We ran DFT-PBEsol on Pd₂NiSn (Fm-3m, #225) (remark: doubtful: the cell is unstable against strain in DFT) and found that its elastic modulus C11 is 167.4 GPa, its elastic modulus C12 is 185.9 GPa and its elastic modulus C44 is 93.42 GPa.
We ran vdW-DF2 on In₂PBi (I-42d, #122) and found that its highest Γ-point phonon frequency of the simulation cell is 251.7 1/cm.
We ran DFT-PBEsol on Mg₃BN₃ (magnesium boronitride) (P4/mmm, #123) ((001) biaxial strain, ε = -1%) (remark: doubtful: two programs disagree under PBEsol) and found that its c-axis lattice thermal conductivity at room temperature is 12.41 W/m-K.
When InGa₃Al₂P₆ (Pmm2, #25) is calculated with DFT-r2SCAN, the longitudinal sound velocity vl (polycrystalline) is 6.460 km s⁻¹, the polycrystalline transverse sound velocity is 3.732 km s⁻¹ and the ΘD (elastic) is 445.8 K.
When LaScO₃ (lanthanum scandium oxide) (P-6m2, #187) is calculated with SOGGA, the hole effective mass mh* harmonically averaged over directions is 1.476 m0, the Hill shear modulus is 37.93 GPa, the Hill Young's modulus EH is 102.7 GPa, the elastic modulus C11 is 157.8 GPa and the elastic modulus C12 is 104.9 GPa.
When MgHfRuRh (F-43m) is calculated with BEEF-vdW, the density of states N(E) averaged over approximately EF ± 0.2 eV is 0.570 states/eV per atom and the mean carrier speed at the Fermi energy is 5.443 10⁵ m/s.
When YMoSi (P4/nmm) is calculated with DFT-r2SCAN (remark: without LO-TO splitting), the ω_max(Γ) is 347 1/cm.
When CdIn2SiO6 (R3) is calculated with rMS-RPBEl, the V/N is 11.9 Å³/atom.
We ran optPBE-vdW on Ga4P3Sb (Amm2) and found that its frequency of the lowest Γ-point optical mode (negative values denote imaginary frequencies) is 49.26 1/cm.
We ran DFT-PBEsol on omega-tantalum metal and found that its frequency of the lowest Γ-point optical mode (negative values denote imaginary frequencies) is -113.5 1/cm.
We ran DFT (LDA) on WZn₂Ag (P4/mmm, #123) (remark: doubtful) and found that its mean carrier speed at the Fermi energy is 7.634 10⁵ m/s.
When B₅P₃BiSb (R3m, #160) is calculated with DFT-r2SCAN, the V/N is 14.6 Å³/atom.
When ordered GaP₀.₄As₀.₆ (C2, #5) is calculated with DFT-r2SCAN, the hole effective mass mh* harmonically averaged over directions is 0.168 m0.
We ran PET-OMAD-S (machine-learned potential) on LaYGa₂In₂ (P-3m1, #164) and found that its E_form is -0.54 eV atom⁻¹.
When Nb₂ZnC (P6₃/mmc, #194) is calculated with DFT-r2SCAN, the frequency of the lowest Γ-point optical mode (negative values denote imaginary frequencies) is 68.64 1/cm.
We ran DFT-HSE06 on Al₃PAsSb (C222₁, #20) (remark: doubtful) and found that its conduction-band effective mass is 0.31 m0.
We ran DFT-r2SCAN on Ti₃Mo₂Ni (P4/mmm, #123) (remark: without LO-TO splitting) and found that its ω_max(Γ) is 290 1/cm.
When VN₂S₆ (R3, #146) ((0001) biaxial strain, ε = +0.75%) is calculated with r2SCAN+D3(BJ), the frequency of the lowest Γ-point optical mode (negative values denote imaginary frequencies) is 122.3 1/cm.
We ran DFT-r2SCAN on Cd₃In₂GaP₃Se₃ (Cm, #8) ((010) biaxial strain, ε = +0.8%) and found that its calculated direct gap Eg,dir is 0.918 eV.
When SrCaCdAsSb (Cmc21) is calculated with PET-OMat-S (machine-learned potential), the ΘD (elastic) is 224.6 K.
When Sb₂SiO₅ (Cmc2₁, #36) is calculated with DD-RSH-CAM, the calculated energy band gap is 4.65 eV.
When Ru₃As₇P₅ (P1, #1) (+2% [010] uniaxial strain) is calculated with DFT-r2SCAN (remark: doubtful), the static dielectric constant κ is 21.7.
When RhAsTe (Pca2₁, #29) is calculated with DFT-PBEsol (remark: doubtful: two programs disagree under PBEsol), the conduction-band effective mass is 1.32 m0.
When B₂NP (R3m, #160) (+1.5% (0001) biaxial strain, out-of-plane dimension fixed) is calculated with DFT-HSE06, the calculated direct gap Eg,dir is 2.244 eV, the E(ε) − E(0) is 6.806 meV per atom and the average in-plane stress (σxx + σyy)/2 (tensile > 0) is 8.143 GPa.
We ran DFT-PBEsol on Ag₇AuSn₂Sb₂ (Fmm2, #42) and found that its longitudinal sound velocity vl (polycrystalline) is 3.345 km s⁻¹, its polycrystalline transverse sound velocity is 1.245 km s⁻¹ and its ΘD (elastic) is 154.9 K.
When Cs₂AgAs (Cmcm, #63) ((001) biaxial strain, ε = +4.5%) is calculated with r2SCAN+D4, the V/N is 38.3 Å³/atom.
We ran r2SCAN+rVV10 on Fe5Rh (C2/m) and found that its calculated energy band gap is 0.00 eV.
When PbPo (lead polonide) (F-43m, #216) is calculated with DFT-r2SCAN, the calculated direct gap Eg,dir is 1.058 eV.
When La2Sc4In3Ga3 (I4/mmm) is calculated with vdW-DF-cx (remark: doubtful: it includes the strain energy of another functional's geometry), the E_form is -0.53 eV atom⁻¹.
When C15 NbCr₂ (Fd-3m, #227) (+1.5% (001) biaxial strain, out-of-plane dimension fixed) is calculated with HISS, the calculated energy band gap is 0.00 eV.
We ran DFT-PBEsol on NiAs-type magnesium selenide (+3% (0001) biaxial strain, out-of-plane dimension fixed) and found that its E(ε) − E(0) is 15.21 meV per atom and its average in-plane stress (σxx + σyy)/2 (tensile > 0) is 4.232 GPa.
When Na2MgSiSe4 (I-42m) is calculated with PBEsol+D4, the ΘD (elastic) is 229.4 K.